First-principles data

Crystal, Space group, Method, Result
nickel germanide NiGe4, I4/mmm, r2SCAN, volume 17.1 Å³ per atom
intermetallic Sc6CoCu, I4/mmm, r2SCAN, elastic constant (C11) 110 GPa; elastic constant (C12) 50.0 GPa; elastic constant (C13) 48.4 GPa; elastic constant (C33) 99.2 GPa; elastic constant (C44) 44.5 GPa; elastic constant (C66) 50.0 GPa
strontium chromium fluoride SrCrF4, C2/c, r²SCAN+U, nearest neighbours (Cr–F) 1.98 Å; nearest neighbours (Sr–F) 2.47 Å
Cu2Au6Ge, C2/m, r2SCAN, unscreened plasma energy of free electrons 6.33 eV; least unscreened plasma energy over polarisations 5.96 eV; plasmonic quality −ε1/ε2 at 633 nm 0.96; sunlight absorbed by an opaque piece 28 %; daylight through a 10 nm film 30 %; width of hyperbolic range 0.00 eV
francium mercury fluoride Fr2HgF6, Fm-3m, r2SCAN, volume 22.6 Å³ per atom
intermetallic Ni2PdPt, Cmmm, r2SCAN, mean Bader charge (Ni) 0.36 e; mean Bader charge (Pd) -0.20 e; mean Bader charge (Pt) -0.52 e
sodium uranium sulfide Na2U3S8, C2/m, r²SCAN+rVV10, hole mass (along b) 0.37 m_e; hole mass (at 11° from c) 33 m_e
Ta4GeC2S, P-6m2, r2SCAN, interband ε2 (3 eV) 12; interband ε2 (5 eV) 11
tetragonal neodymium orthovanadate, -, r2SCAN, "electrons per atom (filled shells, Nd 5d) 1.1; band centre from the valence band top (filled shells, Nd 5d) -2.41 eV; electrons per atom (filled shells, V 3d) 2.9; band centre from the valence band top (filled shells, V 3d) -2.85 eV; electrons per atom (filled shells, O 2p) 4.8; band centre from the valence band top (filled shells, O 2p) -1.78 eV"
Mg7Ag2Ga, P3m1, r2SCAN, nearest neighbours (Mg–Ag) 2.71 Å; nearest neighbours (Mg–Ga) 2.75 Å; nearest neighbours (Mg–Mg) 2.96 Å
Cd2GeSiP4, I-4, r²SCAN + spin-orbit coupling, valence spin splitting 0.00 meV; conduction spin splitting 0.00 meV; conduction spin splitting coefficient α 0.08 eV Å
intermetallic YNi2RhGa4, R-3m, r2SCAN, interband ε2 (3 eV) 11; interband ε2 (5 eV) 9.0
lead vanadium bromide Pb3VBr8, R-3m, r²SCAN+U+rVV10, mean spins with what they induce (V) 3 μB
intermetallic Hf5GaSn3, P63/mcm, r2SCAN, states at the Fermi level per eV per atom of its element (Hf 5d) 0.76; states at the Fermi level per eV per atom of its element (Ga 4s) 0.009; states at the Fermi level per eV per atom of its element (Ga 4p) 0.29; states at the Fermi level per eV per atom of its element (Sn 5s) 0.009; states at the Fermi level per eV per atom of its element (Sn 5p) 0.12
KGdSe2, R-3m, r²SCAN+rVV10, Curie Weiss temperature -10 K
technetium(IV) iodide, P2/c, r²SCAN+rVV10, volume 36.2 Å³ per atom